Computed values

compound & space group & system & functional & result \\
\hline
Ca3Au8Bi & P3m1 & - & DFT-r2SCAN & color coordinate L* 81; color coordinate a* 1; colour coordinate b* 4; CIE 1976 a,b chroma 5 \\
Ba-Pd-Ga compound Ba₃Pd₇Ga₂ & R-3m, no. 166 & - & DFT-r2SCAN & imaginary part of the interband dielectric function at 3 eV 11; imaginary part of the interband dielectric function at 5 eV 6.1 \\
palladium indium selenide (Pd₈In₂Se) & Immm, no. 71 & - & DFT-r2SCAN & imaginary part of the interband dielectric function at 0.5 eV 59; imaginary part of the interband dielectric function at 0.75 eV 39; imaginary part of the interband dielectric function at 1 eV 32; imaginary part of the interband dielectric function at 1.25 eV 28; imaginary part of the interband dielectric function at 1.5 eV 26; imaginary part of the interband dielectric function at 2 eV 19 \\
lanthanum gold scandium oxide (LaAu₃Sc₄O₁₂) & Im-3, no. 204 & - & DFT-r2SCAN & zz component of the La electric-field-gradient tensor in its principal axis system 0.00 ×10²¹ V/m²; zz component of the Sc electric-field-gradient tensor in its principal axis system -1.40 ×10²¹ V/m²; asymmetry parameter of the electric field gradient at Sc 0.00; magnitude of CQ(Sc) 7.42 MHz; highest pure quadrupole resonance frequency of scandium 1.59 MHz; zz component of the O electric-field-gradient tensor in its principal axis system 11.8 ×10²¹ V/m² \\
SrPt3Ga2 & P6/mmm & - & DFT-r2SCAN & volume 18.4 Å3/atom \\
Mg2Ir5AlSi2 & P4/mbm & - & DFT-r2SCAN & imaginary part of the interband dielectric function at 0.5 eV 67; imaginary part of the interband dielectric function at 0.75 eV 52; imaginary part of the interband dielectric function at 1 eV 38; imaginary part of the interband dielectric function at 1.25 eV 22; imaginary part of the interband dielectric function at 1.5 eV 16; imaginary part of the interband dielectric function at 2 eV 13 \\
thallium cobalt chromium selenide (TlCoCrSe₃) & P2₁/m, no. 11 & - & DFT-r2SCAN & closest Co–Se contact distance 2.36 Å; closest Cr–Se contact distance 2.50 Å; closest Tl–Se contact distance 3.24 Å \\
francium lutetium fluoride (Fr₃LuF₆) & I4/m, no. 87 & - & DFT-r2SCAN & electron DOS mass mde 0.40 mₑ; 300 K effective density of conduction-band states NC 6.4e+18 per cm³; energy separation between the two lowest conduction bands 1.63 eV; effective mass (holes) 20 mₑ; mh* (DOS) 44 mₑ; Nv at room temperature 7.4e+21 per cm³ \\
AgCoS2 & R3m & - & DFT-r2SCAN & electron effective mass 0.43 mₑ \\
AcClS & P2₁/c, no. 14 & - & r2SCAN+rVV10 & energy above hull (E_hull) 21 meV/atom; cohesive energy per atom 5.46 eV per atom; theoretical density 5.20 g/cm^3; formation enthalpy with spin-orbit coupling -2.709 eV per atom \\
hafnium gallium carbide (Hf₁₀Ga₆C) & P-31m, no. 162 & - & DFT-r2SCAN & Re(ε) at 633 nm 2.8; dielectric loss factor ε″ at 633 nm wavelength 18 \\
Ca-Cu compound Ca₂Cu & Pnma, no. 62 & - & DFT-r2SCAN & plasma frequency ωp 3.08 eV; RMS Fermi velocity 3.74 ×10⁵ m/s; resistivity–mean free path product (ρλ) 20.9 ×10⁻¹⁶ Ω m²; minimum plasma frequency 2.71 eV; largest principal value of ωp 3.32 eV; electrical resistivity times electron mean free path (ρ·λ) for transport along the best axis 19.3 ×10⁻¹⁶ Ω m² \\
lanthanum titanium fluoride (LaTiF₆) & Immm, no. 71 & - & r2SCAN with spin–orbit coupling & spin magnetization μ₀M 0.07 T \\
Y-Rh-In compound YRh₂In & P4/mmm, no. 123 & - & DFT-r2SCAN & g(EF) 0.15 per eV per atom \\
indium plutonium fluoride (InPu₂F₈) & Cm, no. 8 & - & r2SCAN+U & zz component of the In electric-field-gradient tensor in its principal axis system -1.06 ×10²¹ V/m²; asymmetry parameter of the electric field gradient at In 0.66; magnitude of CQ(In) 19.8 MHz; highest pure quadrupole resonance frequency of indium 3.19 MHz \\
NiRuIr2 & P4/mmm & - & DFT-r2SCAN & average net Bader charge per Ni atom 0.28 e; average net Bader charge per Ru atom 0.31 e; average net Bader charge per Ir atom -0.30 e \\
europium beryllium oxide (Eu₃BeO₅) & Pnma, no. 62 & - & DFT-r2SCAN & average net Bader charge per Eu atom 1.90 e; average net Bader charge per Be atom 1.74 e; average net Bader charge per O atom -1.49 e \\
Ba-Au-Sn compound Ba₃Au₃Sn₈ & C2/m, no. 12 & - & DFT-r2SCAN & plasma frequency ωp 2.62 eV; RMS Fermi velocity 5.18 ×10⁵ m/s; resistivity–mean free path product (ρλ) 39.7 ×10⁻¹⁶ Ω m²; minimum plasma frequency 1.94 eV; largest principal value of ωp 3.40 eV; electrical resistivity times electron mean free path (ρ·λ) for transport along the best axis 25.3 ×10⁻¹⁶ Ω m² \\
Zr-Pd-Zn compound Zr₂PdZn & P4/mmm, no. 123 & - & DFT-r2SCAN & enthalpy of formation -0.44 eV per atom \\
zirconium selenide (ZrSe₅) & Cmcm, no. 63 & - & r2SCAN+rVV10 & bulk modulus B0 30 GPa \\
YIr3Zn2 & P6/mmm & 193Ir Mössbauer spectrum & DFT-r2SCAN & Ir Mössbauer isomer shift with respect to iridium metal 0.29 mm/s \\
nickel cobalt manganese sulfide (NiCoMnS₃) & P2₁/m, no. 11 & - & r2SCAN+rVV10 & average Bader volume per Ni atom 11.0 Å^3; average Bader volume per Co atom 11.0 Å^3; average Bader volume per Mn atom 10.1 Å^3; average Bader volume per S atom 22.9 Å^3 \\
TaV4Mo5 & P4/mmm & - & DFT-r2SCAN & worst-axis ρ0λ 7.96 ×10⁻¹⁶ Ω m² \\
lanthanum iridium bismuth oxide (La₃IrBiO) & P2₁/m, no. 11 & - & r2SCAN+rVV10 & Re(ε) at 633 nm 13; dielectric loss factor ε″ at 633 nm wavelength 12 \\